First-principles data

formula	symmetry	case	method	result	observed
ScLaPt₂Al₂	P-3m1, trigonal	under 8 GPa	r2SCAN+SOC	density of states within about 0.2 eV of the Fermi level 0.550 states/eV per atom	-
LaPtGaN	P4/nmm, tetragonal	-	DFT-PBEsol	density of states within about 0.2 eV of the Fermi level 0.322 states/eV per atom; shear modulus (Hill average) 54.50 GPa; Young's modulus (Hill average) 144.6 GPa; elastic constant C11 170.2 GPa; elastic constant C12 122.8 GPa; elastic constant C13 105.9 GPa	-
C₅Si₃	Amm2, orthorhombic	-	TASK	density of states within about 0.2 eV of the Fermi level 0.031 states/eV per atom	-
HfCuSn	F-43m, cubic	in the HfIrSn lattice	DFT (LDA)	density of states within about 0.2 eV of the Fermi level 0.575 states/eV per atom; mean Fermi velocity 5.119 10⁵ m/s	-
MnPd₂In	Fm-3m, cubic	-	DFT-r2SCAN	density of states within about 0.2 eV of the Fermi level 0.408 states/eV per atom; mean Fermi velocity 8.581 10⁵ m/s; spin polarisation near the Fermi level -17.30 %; largest spin moment on one atom 4.311 μB	ordered moment = 4.3 μB (cubic, for Mn, 4.2 K)
Ta2W5	I4/mmm	-	DFT-HSE06	density of states within about 0.2 eV of the Fermi level 0.321 states/eV per atom	-
Ta₄Nb₃	P6/mmm, hexagonal	-	SCAN	density of states within about 0.2 eV of the Fermi level 0.938 states/eV per atom	-
Au₃SeF₂	Immm, orthorhombic	-	DFT-PBEsol	density of states within about 0.2 eV of the Fermi level 0.216 states/eV per atom	-
ZnSc₄C₂S	P-6m2, hexagonal	-	DFT-r2SCAN	density of states within about 0.2 eV of the Fermi level 0.667 states/eV per atom	-
C15 NbCo2	Fd-3m	+1% uniaxial strain along [111]	r2SCAN-L	density of states within about 0.2 eV of the Fermi level 1.606 states/eV per atom; energy relative to the unstrained cell 1.154 meV/atom; uniaxial stress, positive in tension 3.320 GPa	-
LuDyO₄	Cm, monoclinic	-	PBEsol+SOC	density of states within about 0.2 eV of the Fermi level 1.179 states/eV per atom; largest spin moment on one atom 4.751 μB; largest orbital moment on one atom, in size 2.516 μB	-
TaWGe₂Si₂	C2/m, monoclinic	-	vdW-DF3-opt2	density of states within about 0.2 eV of the Fermi level 0.264 states/eV per atom	-
HfTi₂SSe₅	P3m1, trigonal	-	DFT-r2SCAN	density of states within about 0.2 eV of the Fermi level 0.144 states/eV per atom	-
Y₆InBiO₂	Fm-3m, cubic	-	SCAN	density of states within about 0.2 eV of the Fermi level 0.895 states/eV per atom	-
Ta₂MoN₃	R32, rhombohedral	+2% axial strain along [0001] at fixed cross-section	DFT-r2SCAN	density of states within about 0.2 eV of the Fermi level 0.398 states/eV per atom; energy relative to the unstrained cell 9.946 meV/atom; uniaxial stress, positive in tension 14.90 GPa	-
FePt₂Ni	P4/mmm, tetragonal	-0.75% uniaxial deformation along [001]	DFT-HSE06	density of states within about 0.2 eV of the Fermi level 0.248 states/eV per atom; spin polarisation near the Fermi level -38.76 %; largest spin moment on one atom 3.752 μB; energy relative to the unstrained cell 0.551 meV/atom; uniaxial stress, positive in tension -1.609 GPa	-
LuPt₃B	P4mm, tetragonal	-	r2SCAN+D3(BJ)-ATM	density of states within about 0.2 eV of the Fermi level 0.175 states/eV per atom	-
TaRu₂Ag	I-4m2, tetragonal	-	r2SCAN+rVV10	density of states within about 0.2 eV of the Fermi level 1.114 states/eV per atom; mean Fermi velocity 2.451 10⁵ m/s	-
TiNb₂V₂N₅	P3m1, trigonal	-	DFT (LDA)	density of states within about 0.2 eV of the Fermi level 0.343 states/eV per atom	-
CaCu₂InS₄	I-42m, tetragonal	-	HSEsol	density of states within about 0.2 eV of the Fermi level 0.211 states/eV per atom	-
SrPtAuZn	R3m, rhombohedral	in the SrPtCuZn lattice	DFT-r2SCAN	density of states within about 0.2 eV of the Fermi level 0.264 states/eV per atom	-
TaNb3Mo4	Pmmm	-0.8% uniaxial strain along [010]	DFT-PBEsol	density of states within about 0.2 eV of the Fermi level 0.592 states/eV per atom; energy relative to the unstrained cell 0.892 meV/atom; uniaxial stress, positive in tension -2.071 GPa	-
RuO₂	P4₂/mnm, tetragonal	+2% (110) biaxial strain	r2SCAN-L	density of states within about 0.2 eV of the Fermi level 0.570 states/eV per atom	-
CoAgCu₃	R3m, rhombohedral	-	DFT-r2SCAN	density of states within about 0.2 eV of the Fermi level 0.400 states/eV per atom; spin polarisation near the Fermi level -29.93 %; largest spin moment on one atom 2.015 μB	-